Calculated properties

HSE12s run on orthorhombic ZnHgS2 [Pmc2_1] (remark: doubtful: it includes the strain energy of another functional's geometry) finished: energy of mixing from ZnS and HgS in the P63mc structure = 10.27 meV/atom